First-principles data

* C$_{16}$H$_{6}$S$_{6}$ (#15), pressure: 1.5 GPa: r2SCAN+D3(BJ)-ATM CBM effective mass 2.47 m_e
* Pb$_{4}$GeS$_{2}$Se$_{3}$ (#166): PBE0 calculated minimum vertical band gap 1.243 eV